First-principles data

DFT (PBEsol) gives GeTiV(001) in P4/nmm (film thickness 14.0 Å) an electronic density of states near the Fermi level (within about 0.2 eV) of 0.984 states/eV per atom, a spin polarisation of the electronic states near the Fermi level of 27.60 % and a maximum local spin moment of 0.510 μ_B.
MVS predicts that a thin film exposing the (110) face of InPtY2 (≈10-Å-thick layer, indices in the ordered crystal's lattice basis) has an electronic density of states near the Fermi level (within about 0.2 eV) of 0.569 states/eV per atom.
rMS-RPBEl gives IrRhTa in P6_3/mmc an electronic density of states near the Fermi level (within about 0.2 eV) of 0.678 states/eV per atom.
DFT (PBEsol) predicts that GaGe2Sb(110) in I-42d (film thickness 6.3 Å) (remark: doubtful) has an electronic density of states near the Fermi level (within about 0.2 eV) of 0.242 states/eV per atom.
DFT (PBEsol) gives Pd5TaZn4(110) in P4/mmm (film thickness 8.0 Å) an electronic density of states near the Fermi level (within about 0.2 eV) of 0.519 states/eV per atom.
MS-PBEl predicts that MgPtSn(10-10) in P-62m (film thickness 10.7 Å) has an electronic density of states near the Fermi level (within about 0.2 eV) of 0.392 states/eV per atom.
AM05 gives V in Fd-3m an electronic density of states near the Fermi level (within about 0.2 eV) of 1.505 states/eV per atom.
HISS predicts that a thin film exposing the (10-10) face of Au3Rh2Y3 (approximately 12 Å thick, indexed in the ordered unit cell, with Pd on the outermost Rh sites) (remark: doubtful) has an electronic density of states near the Fermi level (within about 0.2 eV) of 0.468 states/eV per atom.
r2SCAN meta-GGA gives Ta3VW2 in P4/mmm an electronic density of states near the Fermi level (within about 0.2 eV) of 1.005 states/eV per atom.
TM gives LaPd2Sn2 in C2/m an electronic density of states near the Fermi level (within about 0.2 eV) of 0.530 states/eV per atom.
GAM predicts that AgAlCu2 in P4mm has an electronic density of states near the Fermi level (within about 0.2 eV) of 0.267 states/eV per atom and an average electron speed at the Fermi level of 10.54 10⁵ m/s.
DFT (PBEsol) gives a thin film exposing the (0001) face of GeIrZn2 (approximately 8 Å thick, indexed in the ordered unit cell, with Cd on the outermost Zn sites) an electronic density of states near the Fermi level (within about 0.2 eV) of 0.197 states/eV per atom.
DFT-LDA predicts that In2Se(001) in Cmcm (film thickness 9.0 Å) has an electronic density of states near the Fermi level (within about 0.2 eV) of 0.336 states/eV per atom.
HSE06 hybrid DFT predicts that Cu2LaP2(100) in P4/nmm (film thickness 4.2 Å) has an electronic density of states near the Fermi level (within about 0.2 eV) of 0.347 states/eV per atom.
r2SCAN meta-GGA gives Ir3Sc4(0001) in R-3m (film thickness 14.6 Å) an electronic density of states near the Fermi level (within about 0.2 eV) of 0.579 states/eV per atom.
BEEF-vdW predicts that AlNZr3(110) in Cmcm (film thickness 6.4 Å) has an electronic density of states near the Fermi level (within about 0.2 eV) of 1.040 states/eV per atom.